Compound; System; Method; Remark; Classical capture barrier from the configuration-coordinate curves (electron capture at charge +4) [eV]
baddeleyite-type HfO2; tellurium-for-oxygen substitution, on the O site with 4 Hf neighbours at a mean 2.20 Å, net spin 0 μB at charge +4 and 1 μB at charge +3; DFT-r2SCAN; "it has rearranged away from the named sites; one charge is never the lowest (negative U); an unsure charge correction; from an extrapolated curve; such barriers missed their lab check, and real ones can be far lower"; 0.34